Simulation summary

| compound | system | theory | remark | reaction energy without zero-point or thermal corrections [eV] | thermodynamic driving force as ΔG of reaction at 200 °C, each gas at 1 bar [eV] | thermodynamic driving force as ΔG of reaction at 300 °C, each gas at 1 bar [eV] | thermodynamic driving force as ΔG of reaction at 400 °C, each gas at 1 bar [eV] |
|---|---|---|---|---|---|---|---|
| reaction 3 HfSi(s) + SiCl4(g) → 2 HfSi2(s) + HfCl4(g) | - | optB88-vdW//rev-vdW-DF2 | this method missed its lab check, putting depositions too far uphill | -1.26 | -1.44 | -1.47 | -1.50 |
| reaction TiCl4(g) + 3/2 NH3(g) → TiN(s) + 1/4 NHNH(g) + 4 HCl(g) | - | rev-vdW-DF2 | this method missed its lab check, putting depositions too far uphill | 2.63 | 1.30 | 1.10 | 0.90 |
| reaction 2 ScSi(s) + Si2Cl6(g) → 2 ScCl3(s) + 4 Si(s) | - | rev-vdW-DF2 | not checked against measurements | -5.71 | -4.66 | -4.45 | -4.25 |
| reaction Ni(CH2CHCH2)2(g) + 3 [Al(CH3)2Cl]2(g) → NiAl(s) + 2 Al(CH2CHCH2)(CH3)2(g) + 3 Al(CH3)Cl2(g) + 5 CH3(g) | - | r2SCAN+rVV10//rev-vdW-DF2 | this method missed its lab check, putting depositions too far uphill | 10.72 | 5.57 | 4.63 | 3.70 |
| reaction Mo((CH3)3CN)2(N(CH3)2)2(g) + 8/3 SiH3Cl(g) → MoSi2(s) + 2/3 SiCl4(g) + 2 CH3C(CH2)CH3(g) + 2 CH3NCH2(g) + 6 H2(g) + N2(g) | - | RPBE//rev-vdW-DF2 | this method missed its lab check, putting depositions too far uphill | 1.20 | -4.63 | -5.67 | -6.71 |
| the reaction Ni(EtCp)2(g) + SiH3N(CH3)2(g) → NiSi(s) + 2 cyclo[C(CHCH3)CHCHCHCH](g) + CH3NCH2(g) + 3 H2(g) | - | RPBE//rev-vdW-DF2 | this method missed its lab check, putting depositions too far uphill | 1.31 | -1.75 | -2.27 | -2.80 |
| reaction Co(acac)2(g) → Co(s) + 9/2 C(s) + 2 CO2(g) + 7/2 CH4(g) | acac: acetylacetonate | RPBE//rev-vdW-DF2 | this method missed its lab check, putting depositions too far uphill | -3.25 | -6.33 | -6.91 | -7.47 |
| reaction NiCp(NO)(g) → Ni(s) + 13/4 C(s) + 1/2 CO2(g) + 1/2 N2(g) + 5/4 CH4(g) | - | rev-vdW-DF2 | this method missed its lab check, putting depositions too far uphill | -4.15 | -4.89 | -5.03 | -5.16 |
| WCl5(g) + 5/4 CH3OH(g) → W(s) + 5/4 CO(g) + 5 HCl(g) | - | RPBE//rev-vdW-DF2 | this method missed its lab check, putting depositions too far uphill | 2.32 | -0.71 | -1.23 | -1.75 |
| reaction ZrBr4(g) + 3 Al(CH3)3(g) → ZrAl3(s) + 5/2 C2H6(g) + 4 CH3Br(g) | - | rev-vdW-DF2 | this method missed its lab check, putting depositions too far uphill | 2.35 | 2.11 | 2.01 | 1.93 |
| reaction Cu(hfac)(vtms)(g) + 7/2 [AlH(CH3)2]2(g) → CuAl2(s) + Al(hfac)(CH3)2(g) + 4 Al(CH3)3(g) + vtms(g) + 7/2 H2(g) | hfac: hexafluoroacetylacetonate, vtms: vinyltrimethylsilane, SiC5H12 | RPBE//rev-vdW-DF2 | this method missed its lab check, putting depositions too far uphill | -0.39 | -4.08 | -4.79 | -5.50 |
| the reaction Ti(N(CH3)2)2Cl2(g) + 4 SiH4(g) → TiSi2(s) + 2 CH3NCH2(g) + 2 SiH3Cl(g) + 6 H2(g) | - | RPBE//rev-vdW-DF2 | this method missed its lab check, putting depositions too far uphill | 2.67 | -0.67 | -1.26 | -1.87 |
| ZrSi2(s) formation via ZrI4(g) + 4 SiH2Cl2(g) → ZrSi2(s) + 2 SiI2(g) + 8 HCl(g) | - | rev-vdW-DF2 | this method missed its lab check, putting depositions too far uphill | 8.82 | 5.51 | 4.87 | 4.23 |
| reaction Pt(MeCp)(CH3)3(g) + 4 chd(g) → Pt(s) + MeCpH(g) + 4 C6H6(g) + 2 H2(g) + 3 CH4(g) | MeCpH: 1-methylcyclopentadiene, chd: 1,3-cyclohexadiene | r2SCAN+rVV10//rev-vdW-DF2 | this method missed its lab check, putting depositions too far uphill | -4.00 | -7.35 | -7.93 | -8.51 |
| reaction 21/2 [AlH(CH3)2]2(g) + 9/4 [CuCl]4(g) → Cu9Al4(s) + 8 Al(CH3)3(g) + 9 Al(CH3)2Cl(g) + 21/2 H2(g) | - | r2SCAN+rVV10//rev-vdW-DF2 | this method missed its lab check, putting depositions too far uphill | -8.37 | -18.92 | -20.95 | -22.97 |
| reaction HfBr4(g) + 3/2 SiH3Cl(g) → HfSi(s) + 1/2 SiHCl3(g) + 4 HBr(g) | - | optB88-vdW//rev-vdW-DF2 | this method missed its lab check, putting depositions too far uphill | 4.09 | 2.92 | 2.70 | 2.48 |
| reaction Ir(C2H4)2(acac)(g) + 7 O3(g) → Ir(s) + 9 CO(g) + 15/2 H2(g) + 7 O2(g) | acac: acetylacetonate | RPBE//rev-vdW-DF2 | this method missed its lab check, putting depositions too far uphill | -14.09 | -26.47 | -28.67 | -30.85 |
| reaction Ni(EtCp)2(g) + 2 SiH3N(CH3)2(g) → NiSi2(s) + 2 cyclo[C(CHCH3)CHCHCHCH](g) + 2/7 cyclo[C(CCH2)CHCHCHCH](g) + 2 HCN(g) + 57/7 H2(g) | - | RPBE//rev-vdW-DF2 | this method missed its lab check, putting depositions too far uphill | 5.34 | -1.85 | -3.05 | -4.26 |
| reaction Ni(tmeda)Cl2(g) + SiH(CH3)3(g) → Ni(s) + SiCl2(g) + 7/2 C2H2(g) + 2 HCN(g) + 17/2 H2(g) | tmeda: tetramethylethylenediamine | RPBE//rev-vdW-DF2 | this method missed its lab check, putting depositions too far uphill | 14.38 | 3.28 | 1.42 | -0.45 |
| reaction Ru(Me-amd)2(CO)2(g) + 10/3 O3(g) → Ru(s) + 6 CO2(g) + 4 HCN(g) + 7 H2(g) | Me-amd: N,N'-dimethylacetamidinate | rev-vdW-DF2 | this method missed its lab check, putting depositions too far uphill | -17.03 | -26.52 | -28.17 | -29.83 |
| the reaction Rh(C2H4)2(acac)(g) + 47/6 O3(g) → Rh(s) + 9 CO2(g) + 15/2 H2O(g) | acac: acetylacetonate | rev-vdW-DF2 | this method missed its lab check, putting depositions too far uphill | -59.52 | -64.26 | -65.31 | -66.33 |
| the reaction 1/2 [CoCl2]2(g) + SiH4(g) → Co(s) + SiCl2(g) + 2 H2(g) | - | r2SCAN+rVV10//rev-vdW-DF2 | this method missed its lab check, putting depositions too far uphill | -0.11 | -0.98 | -1.14 | -1.30 |
| reaction 2 Co(acac)3(g) + 9 Al(CH3)3(g) → Co2Al9(s) + 9/2 CH3CHCH2(g) + 15/2 C2H4(g) + 12 CO(g) + 33/2 CH4(g) | acac: acetylacetonate | RPBE//rev-vdW-DF2 | this method missed its lab check, putting depositions too far uphill | 3.83 | -15.91 | -19.71 | -23.44 |
| the reaction 5 Ti(CH3)Cl3(g) + 24 SiH2Cl2(g) → Ti5Si3(s) + 21 SiHCl3(g) + 11 H2(g) + 5 CH4(g) | - | optB88-vdW//rev-vdW-DF2 | this method missed its lab check, putting depositions too far uphill | -3.35 | -5.56 | -6.01 | -6.49 |
| reaction 31 Ni(EtCp)2(g) + 12 SiHCl3(g) + 167 H2(g) → Ni31Si12(s) + 217 C2H4(g) + 36 HCl(g) | - | optB88-vdW//rev-vdW-DF2 | this method missed its lab check, putting depositions too far uphill | 45.37 | 3.75 | -8.06 | -19.13 |
| reaction Cu(hfac)2(g) + Al(CH3)3(g) → CuAl(s) + 7/4 Hhfac(g) + 3/4 CH3CCH(g) + 3/2 CH3F(g) + 1/2 CO(g) | Hhfac: hexafluoroacetylacetone (enol), hfac: hexafluoroacetylacetonate | optB88-vdW//rev-vdW-DF2 | this method missed its lab check, putting depositions too far uphill | 0.99 | -0.78 | -1.13 | -1.48 |
| reaction Co(acac)3(g) + 4 SiH3Cl(g) → CoSi2(s) + 3 CH3CCH(g) + 2 SiCl2(g) + 6 CO(g) + 21/2 H2(g) | acac: acetylacetonate | RPBE//rev-vdW-DF2 | this method missed its lab check, putting depositions too far uphill | 13.38 | 0.11 | -2.25 | -4.61 |
| reaction 5 AlH3(N(CH3)3)(g) + Ni(CH2CHCH2)2(g) → NiAl3(s) + 2 AlH2(CH2CHCH2)(g) + 5 N(CH3)3(g) + 11/2 H2(g) | - | rev-vdW-DF2 | this method missed its lab check, putting depositions too far uphill | -0.69 | -5.01 | -5.84 | -6.67 |
| the reaction 1/2 [ScBr3]2(g) + 4 SiH4(g) → ScSi(s) + 3 SiH3Br(g) + 7/2 H2(g) | - | RPBE//rev-vdW-DF2 | this method missed its lab check, putting depositions too far uphill | 1.54 | 0.41 | 0.19 | -0.03 |
| reaction NbH3Cp2(g) + 2 SiHCl3(g) + 3/2 H2(g) → NbSi2(s) + 2 CpH(g) + 6 HCl(g) | - | RPBE//rev-vdW-DF2 | this method missed its lab check, putting depositions too far uphill | 3.46 | 1.05 | 0.54 | 0.04 |
| reaction 2 MoOCl4(g) + 9/2 H2(g) + NH3(g) → Mo2N(s) + 8 HCl(g) + 2 H2O(g) | - | RPBE//rev-vdW-DF2 | this method missed its lab check, putting depositions too far uphill | 1.73 | -0.05 | -0.44 | -0.81 |
| the reaction HfI4(g) + 2 SiH4(g) → HfSi2(s) + 2 H2(g) + 4 HI(g) | - | RPBE//rev-vdW-DF2 | this method missed its lab check, putting depositions too far uphill | 3.37 | 1.55 | 1.22 | 0.88 |